P63mc 4H-SiC with 6.25% Sb occupancy of the C sublattice (3.0×10²¹ cm⁻³), dopants: neutral and periodic, site: hexagonal, neighbors: 4 Si, lattice: undoped r2SCAN, site symmetry: 3m, SOC: off
functional: HSE06 on r2SCAN geometries
remark: not checked against measurements; another form is close in energy, and other methods may prefer it; the valence band edge is ill-defined
calculated mean energy of the majority-spin Sb p level in the gap (above the valence band edge): 1.35 eV
calculated bottom of the majority-spin Sb p level in the gap (above the valence band edge): 1.33 eV
calculated top of the majority-spin Sb p level in the gap (above the valence band edge): 1.39 eV
filling fraction of the majority-spin Sb p impurity level within the gap: 100 %
share on Sb of the majority-spin Sb p level in the gap: 46 %